Calculated properties

Crystal, Space group, Case, Functional, Result
La₂ZnMnO₆, No. 148, -, HSE06, computed minimum direct band gap 3.63 eV
calcite-type ScBO3, R-3c, -, a fit to the RPA's screening (on r²SCAN's bands), screening wave vector 1.48 Å⁻¹
Zn2Ge3O8, P4332, -, HSE06, computed band gap 4.58 eV
Ag2MgSiTe4, I-42m, -, r2SCAN, formation energy -0.33 eV atom⁻¹
LaZrRh, No. 129, -, r²SCAN+D4, modulus of rigidity (G) 21 GPa; tensile modulus 60 GPa
Li2AgSn, F-43m, -, r2SCAN, formation energy -0.37 eV atom⁻¹
Na₆Ge₂S₇, No. 15, -, r2SCAN, net magnetization 0.00 Bohr magnetons per atom
Li₂Mn₃(BO₃)₃, No. 2, -, r²SCAN+U, net magnetization 0.00 Bohr magnetons per atom
La3Mo2O10, P1, -, r²SCAN+U, B0 97 GPa
Zn3Ta2O8, C2/c, "gap: G0W0, wavelength: 589, thickness: 500", r²SCAN with independent particles and G0W0's gap, polarization anisotropy of the absorption onset 0.15 eV; abs. coeff. (589 nm) 0.00 per μm; maximum theoretical power conversion efficiency (PCE) of a solar absorber layer 500 nm thick 0.0 %; ion-clamped dielectric constant within the independent-particle approximation (IPA) 3.80; Abbe number 41.9
TiZn₂Ge, No. 123, -, anisotropic Eliashberg theory in r²SCAN, r2SCAN superconducting critical temperature from the anisotropic Eliashberg equations with any spin–orbit coupling (SOC) correction applied 0.0 K
MgAlSi, Pnma, -, r2SCAN, D_calc 2.51 g/cm³; ΔE vs. competing phases 77 meV atom⁻¹; cohesive energy 3.35 eV atom⁻¹; density of states at the Fermi level 0.24 per eV per atom